## B1 calcium telluride
LDA results
CBM effective mass: 0.31 m0